Calculated properties

WRhNi₄ (F4̄3m, no. 216) by r²SCAN -> theoretical density 12.44 g/cm³, average nearest-neighbour interatomic distance 2.441 Å, cell parameter a 6.531 Å, average of the 16 shortest interatomic distances from the Rh site 2.738 Å
SiPtO₄ (P2/m, no. 10) by PBEsol -> theoretical density 8.512 g/cm³, average nearest-neighbour interatomic distance 1.822 Å, cell parameter a 4.350 Å, lattice constant b 2.912 Å, unit cell dimension c 4.423 Å, β (conventional cell) 90.27 °